DFT results

SrAg8In4 (space group I4/mmm) by DFT-r2SCAN => compression modulus 71 GPa
chalcopyrite CdSiP2(110) slab, against: GaP by band alignment in G0W0 (on r²SCAN's bands) => ionization energy (G0W0) 6.20 eV, E_vac − E_CBM (G_0W_0) 4.11 eV, ΔEc relative to GaP (G0W0) -0.35 eV, G0W0 valence band offset (hole barrier) from GaP 0.04 eV, lower of the electron and hole barriers from GaP (G0W0) -0.35 eV
hexagonal Co6TmSi4(10-11) slab (space group P-6m2) by DFT-r2SCAN => specific surface energy 2.40 J m-2
monoclinic Ag3CuIr4S8O32 (space group C2/m) by DFT-HSE06 => calculated band gap with SOC 3.13 eV, ρ_calc 5.02 g/cm3, decomposition energy ΔEd (compound minus competing phases) 23 meV/atom
orthorhombic Mg2BaO3(110) slab (space group Cmc2_1) by DFT-r2SCAN => specific surface energy 0.91 J m-2
pyrite FeS2(100) slab (space group Pa-3), NM calculation by DFT-r2SCAN => specific surface energy 1.19 J m-2
trigonal Co2BiO6 (space group P-31m) by DFT-HSE06 => calculated band gap Eg 0.00 eV
Cu2GeSe2S (space group Cc), temperature: 300, doping: 20 by a constant relaxation time in r²SCAN with spin-orbit coupling => Seebeck coefficient at 300 K and an electron concentration of 10²⁰ cm⁻³ in the constant relaxation time approximation -82 μV/K, Seebeck coefficient at 300 K and a hole concentration of 10²⁰ cm⁻³ in the constant relaxation time approximation 147 μV/K
rhombohedral LuKO2(10-14) slab (space group R-3m) by r²SCAN+rVV10 => specific surface energy 0.86 J m-2
monoclinic Zn3Cu6Li (space group P2_1/m) by DFT-r2SCAN => ρ_calc 7.98 g/cm3, decomposition energy ΔEd (compound minus competing phases) 22 meV/atom, cohesive energy of the solid 3.02 eV atom⁻¹, electronic DOS g(EF) 0.27 per eV per atom
hexagonal NiZr2P2 (space group P6_3/mmc) by DFT-r2SCAN => atomic volume 16.1 A^3/atom
triclinic Ir7PdN16 (space group P1) by DFT-r2SCAN => ρ_calc 12.57 g/cm3, decomposition energy ΔEd (compound minus competing phases) 371 meV/atom, cohesive energy of the solid 5.08 eV atom⁻¹, electronic DOS g(EF) 0.14 per eV per atom